1. Ti3TeS2Se3, sheet: DFT (PBE) (remark: doubtful: it includes the strain energy of another functional's geometry) mixing energy relative to isostructural TiSSe and TiTeSe sheets 13.16 meV/atom